Computed values

r2SCAN on HSE06 geometries gives Cu_Si in Si-I (charge -2, spin 1/2, about Cs symmetry, nucleus: Si with 4 Si at 2.36 to 2.37 Å, 2.37 Å from the atom with the most spin, mean of 2 alike) a N↑ − N↓ in the atom's Voronoi cell of 0.026 electrons.